{"formula": "clean Ru(0001) surface", "case": "surface Ru atom (bonded to 9 Ru, and to O of the adsorbate; 0.1 Å above the adsorbate-free surface's top heavy atom; one of 2 alike) beside intact adsorbed (3-aminopropyl)triethoxysilane, 0.63 nm⁻² coverage", "xc": "PBEsol ΔSCF on r²SCAN+rVV10 geometries", "remark": "its lab check passed, but had no case like this", "Ru 3d5/2 core-level binding energy (CLBE, Fermi-level reference, aligned to one measured peak) [eV]": 279.79, "ΔBE(Ru 3d5/2) vs. the substrate peak [eV]": -0.21}